Simulation summary

compound  system  functional  remark  reaction energy (from the separated reactants to the product) [eV]
2×1-reconstructed Si0.5Ge0.5(100) surface, one F per dimer atom  etch step (*Ge)(*GeF)(*Si)SiF + F(g) → (*GeF)(*Si)SiF2 + *Ge• (F• breaking the Si-Ge back bond, from the Si side), Si site with initial d(Si–F) = 1.59 Å, d(Si–Si) = 2.36 Å, d(Si–Ge) = 2.39, 2.47 Å, 1.22 nm² supercell  HSE06-D3(BJ)//r2SCAN+rVV10  not checked against measurements; its electronic state is in doubt; one random arrangement of the alloy  -3.56